Calculations on MgScO(BO3) in Pmc2_1 with r²SCAN yield an E_form of -3.20 eV atom⁻¹. Calculations on SiPN3 in Cc with r²SCAN+rVV10 yield a G-modulus of 116 GPa and a Young's modulus (Y) of 274 GPa. With r²SCAN, we obtain for Ca2Ni5Cu12 in R-3m a bulk modulus B of 127 GPa. Calculations on the (310) surface of Ba2O(SO4) in C2/m with r²SCAN yield a surface energy of 0.37 J/m2. Calculations on Sc3P2 in Pnma with r²SCAN yield a magnetization M of 0.00 μB per atom. With r²SCAN, we obtain for Dy4NiAl in F-43m a G-modulus of 30 GPa and a Young's modulus (Y) of 77 GPa. Calculations on GaTiN2 in P4/mmm with r²SCAN yield an E_form of -0.90 eV atom⁻¹. With r²SCAN, we obtain for Mn6ZnGaN2 in Fm-3m a cell volume per atom of 12.2 Å³/atom. Calculations on Hf3MnFe8 in R3m with r²SCAN yield a bulk modulus B of 154 GPa. Calculations on ScTi2N2 in Immm with r²SCAN+DMFT at 600 K, paramagnetic yield a mass renormalisation factor within DMFT of 1.13, an instantaneous local moment from dynamical mean-field theory of 1.472 μB and a DMFT spectral gap in the paramagnetic state of 0.0 eV. With r²SCAN+D4, we obtain for H2S3 (dihydrogen trisulfide) in Fdd2 a crystallographic density D_x of 1.74 g/cm3 and a formation energy with respect to competing phases of 57 meV/atom. Experiment gives CuGaSeS (I-42d) an optical gap of 1.92 eV (temperature not clearly stated, probably 77 K, absorption). Calculations on CuGaSeS in I2_12_12_1 with HSE06 yield a computed smallest direct gap of 1.80 eV. Calculations on Ca4MnO5 in C2/m with HSE06 yield a computed band gap E_g of 4.41 eV. Calculations on CdGaSbTe in R3m with r²SCAN yield a bulk modulus B of 45 GPa. With r²SCANh, we obtain for ZrRhSb in P6_3/mmc a crystallographic density D_x of 9.47 g/cm3 and a formation energy with respect to competing phases of 403 meV/atom. With r²SCAN+DMFT at 600 K with a fixed double counting, we obtain for Fe3Co4Al in P4/mmm a magnetic-ion contribution to the states at the poorer edge of the DMFT gap (0 if there is no gap or a wide band sets it) of 0.00 %. Calculations on Sc3RhC4 in C2/m with the RPA on formation and cohesion (on r²SCAN's orbitals) yield an E_coh (RPA) of 6.33 eV atom⁻¹ and an energy of formation from the elements within the RPA of -0.599 eV atom⁻¹. With PBEsol+DMFT at 600 K with a fixed double counting, we obtain for ZrNbGa in I4/mmm a magnetic-ion contribution to the states at the poorer edge of the DMFT gap (0 if there is no gap or a wide band sets it) of 0.00 %. Calculations on the (11-1) surface of Zn2Sn2AsP3 in C2 with r²SCAN yield a surface energy of 0.78 J/m2. Calculations on ordered MgTe0.8S0.2 in Immm with r²SCANh yield a computed band gap E_g of 1.28 eV. With HSE06, we obtain for MgBeS2 in I-42d a computed band gap E_g of 4.18 eV. With r²SCAN, we obtain for Ti3SnN in Pm-3m a G-modulus of 75 GPa and a Young's modulus (Y) of 193 GPa. Calculations on BaSn3S4 in Pm with r²SCAN yield an E_form of -0.96 eV atom⁻¹. Calculations on Ba2Ca2Sb2O in I4/mmm with r²SCAN+rVV10 yield a cell volume per atom of 30.0 Å³/atom.